DFT results

Task: estimate the WC result for a thin film exposing the (10$\bar{1}$0) face of AlGa$_{2}$Pd$_{2}$ (slab thickness of about 11 Å, surface indexed in the ordered cell).
Answer: work function 4.67 eV

Q: What does r²SCAN+SOC give for neutral Pd$_{\mathrm{Sn}}$ in PdSnZr (space group No. 194) (36-site supercell, all Δμ = 0 relative to the elemental phases)?
A: The formation energy is -0.21 eV.